Simulation summary

crystal  method  remark  adsorption energy relative to the free atom (negative = bound) [eV]
isolated Co atom on Cu(111) precovered with 1/4 monolayer of S  r2SCAN+rVV10  this method missed its lab check on metal adatoms; the added element's arrangement is assumed  -4.298
single Al adatom on a pseudomorphic Al monolayer on Ru(0001)  RPBE  the same calculation in r2SCAN+rVV10 missed its lab check on metal adatoms; the added element's arrangement is assumed  -2.374